Formula	Space group	Case	Theory	Remark	Result
Cu1 Rh1 Si2 Ti1	I4̄m2, #119	-	PET-OMat-S (machine-learned potential)	-	lowest optical phonon at the zone centre (negative if imaginary) 116.3 cm⁻¹
half-Heusler LuNiSb	-	-	HSE	-	calculated band gap 0.35 eV
In1 Nb1 O4	C2/m, #12	-	r²SCAN	-	lowest optical phonon at the zone centre (negative if imaginary) 79.16 cm⁻¹; mean lattice thermal conductivity at 300 K 6.652 W/(m K); mean lattice thermal conductivity at 300 K with a single isotope of each element 6.656 W/(m K)
Lu1 O1 P1 Zn1	R3̄m, #166	-0.8% uniaxial strain parallel to [11̄00]	r²SCAN	-	lattice constant c 29.90 Å; density 7.611 g/cm³; mean distance to the nearest neighbour 2.268 Å; shortest distance from P to its first shell of neighbours 2.336 Å; longest distance from P to its first shell of neighbours 2.549 Å; mean transverse strain 0.213 %
Cd1 Hg1 Se2	R3m, #160	at the lattice parameters of HgZnSe₂	r²SCAN	-	mean distance to the nearest neighbour 2.561 Å; mean distance from the Cd site to its 4 nearest neighbours 2.557 Å
Ag1 La2 Mg1	Fm3̄m, #225	-	r2SCAN+SOC	-	calculated band gap 0.00 eV
Ge5 O12 Si1	P1, #1	-	HSE	doubtful: it includes the strain energy of another functional's geometry	energy of mixing from SiO2 and GeO2 in the C2/c structure 5.021 meV/atom
Ag3 Al4 Ni1	P4/mmm, #123	-	GGA-PBEsol	-	volume 14.9 Å³/atom